DFT results

C10H8CdN2O4S in P-421m, holes
functional: HSE06 + SOC
S (300 K, doping 1e+18 cm⁻³): 627 μV K⁻¹
S (300 K, doping 1e+19 cm⁻³): 428 μV K⁻¹
S (300 K, doping 1e+20 cm⁻³): 231 μV K⁻¹
S (300 K, doping 1e+21 cm⁻³): 60 μV K⁻¹